{"compound": "NiInGaO4 (nickel indium gallium oxide)", "space_group": "No. 74", "method": "r2SCAN+U shifted to the HSE06 gap", "direct absorption edge (α = 1 μm⁻¹) [eV]": 3.94, "calculated absorption onset relative to the band gap [eV]": 1.07, "direct absorption edge (α = 10 μm⁻¹) [eV]": 4.63, "direct optical absorption coefficient α at λ = 589 nm [per μm]": 0.00, "maximum theoretical PV efficiency for a 0.5-micrometer-thick absorber (direct absorption only) [%]": 0.4}
{"compound": "C12H15NO2", "space_group": "No. 4", "method": "r2SCAN+rVV10 shifted to the HSE06 gap", "direct absorption edge (α = 1 μm⁻¹) [eV]": 5.29, "calculated absorption onset relative to the band gap [eV]": 0.01, "direct absorption edge (α = 10 μm⁻¹) [eV]": 5.34, "direct optical absorption coefficient α at λ = 589 nm [per μm]": 0.00, "maximum theoretical PV efficiency for a 0.5-micrometer-thick absorber (direct absorption only) [%]": 0.0}
{"compound": "Fe2Na2OSe2", "space_group": "No. 139", "method": "r2SCAN shifted to the HSE06 gap", "direct absorption edge (α = 1 μm⁻¹) [eV]": 3.09, "calculated absorption onset relative to the band gap [eV]": 0.48, "direct absorption edge (α = 10 μm⁻¹) [eV]": 3.18, "direct optical absorption coefficient α at λ = 589 nm [per μm]": 0.00, "maximum theoretical PV efficiency for a 0.5-micrometer-thick absorber (direct absorption only) [%]": 3.2}
{"compound": "ThZrGe2O8", "space_group": "I-4m2", "method": "r2SCAN shifted to the HSE06 gap", "direct absorption edge (α = 1 μm⁻¹) [eV]": 6.05, "calculated absorption onset relative to the band gap [eV]": 0.42, "direct absorption edge (α = 10 μm⁻¹) [eV]": 6.60, "direct optical absorption coefficient α at λ = 589 nm [per μm]": 0.00, "maximum theoretical PV efficiency for a 0.5-micrometer-thick absorber (direct absorption only) [%]": 0.0}
{"compound": "CH4N5Cl", "space_group": "No. 9", "method": "r2SCAN+rVV10 shifted to the HSE06 gap", "direct absorption edge (α = 1 μm⁻¹) [eV]": 5.09, "calculated absorption onset relative to the band gap [eV]": 0.09, "direct absorption edge (α = 10 μm⁻¹) [eV]": 5.31, "direct optical absorption coefficient α at λ = 589 nm [per μm]": 0.00, "maximum theoretical PV efficiency for a 0.5-micrometer-thick absorber (direct absorption only) [%]": 0.0}
{"compound": "Ra2Mn(OH)6", "space_group": "P21/c", "method": "r2SCAN+U shifted to the HSE06 gap", "direct absorption edge (α = 1 μm⁻¹) [eV]": 4.85, "calculated absorption onset relative to the band gap [eV]": 1.24, "direct absorption edge (α = 10 μm⁻¹) [eV]": 6.05, "direct optical absorption coefficient α at λ = 589 nm [per μm]": 0.00, "maximum theoretical PV efficiency for a 0.5-micrometer-thick absorber (direct absorption only) [%]": 0.0}
{"compound": "TlAcS2 (thallium actinium sulfide)", "space_group": "No. 166", "method": "r2SCAN+rVV10 shifted to the HSE06 gap", "direct absorption edge (α = 1 μm⁻¹) [eV]": 3.31, "calculated absorption onset relative to the band gap [eV]": 0.46, "direct absorption edge (α = 10 μm⁻¹) [eV]": 3.92, "direct optical absorption coefficient α at λ = 589 nm [per μm]": 0.00, "maximum theoretical PV efficiency for a 0.5-micrometer-thick absorber (direct absorption only) [%]": 3.4}
{"compound": "Ba2FeScO5 (barium iron scandium oxide)", "space_group": "No. 11", "method": "r2SCAN+U shifted to the HSE06 gap", "direct absorption edge (α = 1 μm⁻¹) [eV]": 4.24, "calculated absorption onset relative to the band gap [eV]": 0.22, "direct absorption edge (α = 10 μm⁻¹) [eV]": 4.72, "direct optical absorption coefficient α at λ = 589 nm [per μm]": 0.00, "maximum theoretical PV efficiency for a 0.5-micrometer-thick absorber (direct absorption only) [%]": 0.0}
{"compound": "Cs5AtCl4", "space_group": "No. 87", "method": "r2SCAN+rVV10 shifted to the HSE06 gap", "direct absorption edge (α = 1 μm⁻¹) [eV]": 5.03, "calculated absorption onset relative to the band gap [eV]": 0.34, "direct absorption edge (α = 10 μm⁻¹) [eV]": 5.71, "direct optical absorption coefficient α at λ = 589 nm [per μm]": 0.00, "maximum theoretical PV efficiency for a 0.5-micrometer-thick absorber (direct absorption only) [%]": 0.0}
{"compound": "(N2H6)(C2O2N8)", "space_group": "No. 2", "method": "r2SCAN+rVV10 shifted to the HSE06 gap", "direct absorption edge (α = 1 μm⁻¹) [eV]": 4.49, "calculated absorption onset relative to the band gap [eV]": 0.10, "direct absorption edge (α = 10 μm⁻¹) [eV]": 4.53, "direct optical absorption coefficient α at λ = 589 nm [per μm]": 0.00, "maximum theoretical PV efficiency for a 0.5-micrometer-thick absorber (direct absorption only) [%]": 0.0}
{"compound": "Fe2MgCuBa2F14", "space_group": "No. 15", "method": "r2SCAN+U shifted to the HSE06 gap", "direct absorption edge (α = 1 μm⁻¹) [eV]": 6.49, "calculated absorption onset relative to the band gap [eV]": 1.88, "direct absorption edge (α = 10 μm⁻¹) [eV]": 6.72, "direct optical absorption coefficient α at λ = 589 nm [per μm]": 0.00, "maximum theoretical PV efficiency for a 0.5-micrometer-thick absorber (direct absorption only) [%]": 0.0}
{"compound": "Tl2ZnSnF6 (thallium zinc tin fluoride)", "space_group": "No. 148", "method": "r2SCAN shifted to the HSE06 gap", "direct absorption edge (α = 1 μm⁻¹) [eV]": 3.74, "calculated absorption onset relative to the band gap [eV]": 0.04, "direct absorption edge (α = 10 μm⁻¹) [eV]": 3.92, "direct optical absorption coefficient α at λ = 589 nm [per μm]": 0.00, "maximum theoretical PV efficiency for a 0.5-micrometer-thick absorber (direct absorption only) [%]": 0.4}